First-principles data

crystal, space group, case, functional, remark, result
Ga₂NP, "P3m1, trigonal", (101̄0)-plane biaxial strain: +1.2%, DFT (r2SCAN), "doubtful: the average over energy may be far from the value at the Fermi level itself, and can even change the other way", density of states N(E) averaged over approximately E_F ± 0.2 eV 0.065 states/eV per atom
MoCo intermetallic, "P4/mmm, tetragonal", -, vdW-DF2, -, density of states N(E) averaged over approximately E_F ± 0.2 eV 0.756 states/eV per atom; mean carrier speed at the Fermi energy 4.733 10⁵ m/s
Sn₂SSeTe₂, "Pm, monoclinic", -, rVV10, doubtful: it relaxed to a cell whose proportions differ from the given one's by over 8%, density of states N(E) averaged over approximately E_F ± 0.2 eV 0.516 states/eV per atom
titanium tungsten nitride (TiW₂N₃), "Cm, monoclinic", -, rev-vdW-DF2, -, density of states N(E) averaged over approximately E_F ± 0.2 eV 0.328 states/eV per atom
V₂WRu intermetallic, "Fm3̄m, cubic", pressure: 3 GPa, LDA (VWN), -, density of states N(E) averaged over approximately E_F ± 0.2 eV 0.606 states/eV per atom; mean carrier speed at the Fermi energy 3.130 10⁵ m/s
Li₂CdIn intermetallic, "F4̄3m, cubic", -, AM05, -, density of states N(E) averaged over approximately E_F ± 0.2 eV 0.250 states/eV per atom; mean carrier speed at the Fermi energy 11.08 10⁵ m/s
Rh₄AgLi intermetallic, "Pmmm, orthorhombic", under +3.6% shear between [010] and [001], hybrid DFT (HSE06), -, density of states N(E) averaged over approximately E_F ± 0.2 eV 0.652 states/eV per atom; E_strain 5.319 meV atom⁻¹; shear stress τ 3.365 GPa
Co₂Sn₃ intermetallic, "P3̄m1, trigonal", lattice parameters set to Co₂In₃ values, hybrid DFT (HSE06), -, density of states N(E) averaged over approximately E_F ± 0.2 eV 0.357 states/eV per atom
platinum cobalt silicide (PtCoSi), "P4/nmm, tetragonal", -, r2SCAN-L, -, density of states N(E) averaged over approximately E_F ± 0.2 eV 0.762 states/eV per atom
cobalt silicide (CoSi), "Pnma, orthorhombic", -, hybrid DFT (HSE06), -, density of states N(E) averaged over approximately E_F ± 0.2 eV 0.166 states/eV per atom
TiIrRhCd, I-4m2, on the lattice of TiIrRhIn, vdW-DF3-opt2, -, density of states N(E) averaged over approximately E_F ± 0.2 eV 0.462 states/eV per atom; mean carrier speed at the Fermi energy 5.390 10⁵ m/s
D022 Al₃Nb, "I4/mmm, tetragonal", "ε_[100] = -1.5%, uniaxial", WC, -, density of states N(E) averaged over approximately E_F ± 0.2 eV 0.161 states/eV per atom; mean carrier speed at the Fermi energy 2.903 10⁵ m/s; E_strain 2.418 meV atom⁻¹; σ_uniaxial (tensile > 0) -3.315 GPa
CuRh₃ intermetallic, "P4/mmm, tetragonal", -, MS2, -, density of states N(E) averaged over approximately E_F ± 0.2 eV 0.946 states/eV per atom; mean carrier speed at the Fermi energy 4.058 10⁵ m/s
LaNiRuSn₂ intermetallic, "I4̄m2, tetragonal", -, DFT (r2SCAN), -, density of states N(E) averaged over approximately E_F ± 0.2 eV 0.726 states/eV per atom; direction-averaged Drude plasma frequency 3.619 eV; unscreened plasma energy in the basal plane 3.093 eV; free-carrier plasma energy in the c direction 4.489 eV; direction-averaged resistivity scaling figure of merit (ρ_0λ) 16.06 10⁻¹⁶ Ω m²; ρλ perpendicular to the c-axis 19.46 10⁻¹⁶ Ω m²
Ti₂MoZn intermetallic, "Fm3̄m, cubic", -, DFT-PBEsol, -, density of states N(E) averaged over approximately E_F ± 0.2 eV 0.996 states/eV per atom; mean carrier speed at the Fermi energy 3.015 10⁵ m/s; G_VRH 44.33 GPa; Hill-averaged Young's modulus 121.7 GPa; direction-averaged Drude plasma frequency 4.417 eV; direction-averaged resistivity scaling figure of merit (ρ_0λ) 8.047 10⁻¹⁶ Ω m²
Zr₂Ir₃Ga₂ intermetallic, "R3̄m, rhombohedral", -, mBEEF, -, density of states N(E) averaged over approximately E_F ± 0.2 eV 0.271 states/eV per atom
MoZrSe₂Te₂, "P3m1, trigonal", -, SCAN+rVV10, -, density of states N(E) averaged over approximately E_F ± 0.2 eV 0.319 states/eV per atom
Ta₃Nb₄ intermetallic, "I4/mmm, tetragonal", (001)-plane biaxial strain: -2.4%, DFT-PBEsol, -, density of states N(E) averaged over approximately E_F ± 0.2 eV 1.410 states/eV per atom; E_strain 15.59 meV atom⁻¹; avg. in-plane stress (+ = tension) -6.801 GPa
ScNi₂ intermetallic, "Fd3̄m, cubic", -, HSE12s, -, density of states N(E) averaged over approximately E_F ± 0.2 eV 0.516 states/eV per atom
YTiRuAg, P4mm, on the lattice of YScRuAg, DFT (r2SCAN), -, density of states N(E) averaged over approximately E_F ± 0.2 eV 0.821 states/eV per atom; mean carrier speed at the Fermi energy 3.017 10⁵ m/s; direction-averaged Drude plasma frequency 3.572 eV; unscreened plasma energy in the basal plane 3.598 eV; free-carrier plasma energy in the c direction 3.518 eV; direction-averaged resistivity scaling figure of merit (ρ_0λ) 13.78 10⁻¹⁶ Ω m²
molybdenum arsenide (MoAs₂), "C2/m, monoclinic", "ε_[001] = +4.5%, uniaxial", DFT (r2SCAN), -, density of states N(E) averaged over approximately E_F ± 0.2 eV 0.254 states/eV per atom; E_strain 22.48 meV atom⁻¹; σ_uniaxial (tensile > 0) 9.639 GPa
scandium antimonide (Sc₃Sb₂), "R3̄m, rhombohedral", -, r2SCAN+SOC, -, density of states N(E) averaged over approximately E_F ± 0.2 eV 0.933 states/eV per atom
W2AlSb3, P-4m2, -, optB88-vdW, -, density of states N(E) averaged over approximately E_F ± 0.2 eV 0.842 states/eV per atom
NbIrIn intermetallic, "P6̄2m, hexagonal", -, DFT-PBEsol, -, density of states N(E) averaged over approximately E_F ± 0.2 eV 0.421 states/eV per atom; G_VRH 91.75 GPa; Hill-averaged Young's modulus 240.1 GPa; elastic modulus C11 354.7 GPa; elastic modulus C12 182.0 GPa; elastic modulus C13 124.2 GPa
Ru₂CuAl intermetallic, "P4/mmm, tetragonal", lattice parameters set to Pt₂CuAl values, DFT (r2SCAN), -, density of states N(E) averaged over approximately E_F ± 0.2 eV 0.999 states/eV per atom; mean carrier speed at the Fermi energy 3.549 10⁵ m/s
Ga3In2N4Sb, Cm, -, DFT (r2SCAN), -, density of states N(E) averaged over approximately E_F ± 0.2 eV 0.090 states/eV per atom
Ti₃MoRu₂ intermetallic, "Cmmm, orthorhombic", -, DFT (r2SCAN), -, density of states N(E) averaged over approximately E_F ± 0.2 eV 0.747 states/eV per atom; direction-averaged Drude plasma frequency 5.960 eV; direction-averaged resistivity scaling figure of merit (ρ_0λ) 7.549 10⁻¹⁶ Ω m²
Cd₅SSe₂Te₂, "R3m, rhombohedral", -, hybrid DFT (HSE06), -, density of states N(E) averaged over approximately E_F ± 0.2 eV 0.133 states/eV per atom
CdY₂Ag intermetallic, "P4/mmm, tetragonal", -, LDA+SOC, -, density of states N(E) averaged over approximately E_F ± 0.2 eV 1.041 states/eV per atom; mean carrier speed at the Fermi energy 2.703 10⁵ m/s
Ge3C, P3m1, -, DFT (r2SCAN), -, density of states N(E) averaged over approximately E_F ± 0.2 eV 0.147 states/eV per atom; mean carrier speed at the Fermi energy 4.293 10⁵ m/s
Ti₆PtGa intermetallic, "Pm3̄, cubic", -, rSCAN, -, density of states N(E) averaged over approximately E_F ± 0.2 eV 1.152 states/eV per atom
RuO2, P42/mnm, +1.5% biaxial strain in the (110) plane, MS1, -, density of states N(E) averaged over approximately E_F ± 0.2 eV 0.429 states/eV per atom; E_strain 8.978 meV atom⁻¹; avg. in-plane stress (+ = tension) 9.483 GPa